Calculated properties

dissociative ionization of gaseous TiF(OH)₃ to TiF(OH)₂⁺ + OH + 2e⁻ by electron impact by CCSD(T)//ωB97X-D3(BJ) (remark: not checked against measurements) → 0 K thermochemical threshold energy 12.56 eV
dissociative ionization of gaseous AlH₂(AsH₃) to AlH₂⁺ + AsH₃ + 2e⁻ by electron impact by CCSD(T)//ωB97X-D3(BJ) (remark: not checked against measurements) → 0 K thermochemical threshold energy 7.52 eV